{"compound": "RuNiSi2", "space_group": "Pmn21", "method": "DFT (r2SCAN)", "formation energy [eV per atom]": -0.60}
{"compound": "α-MoSi2 (001) surface", "system": "11.7 Å slab", "method": "DFT-PBEsol", "surface energy [J/m²]": 2.62}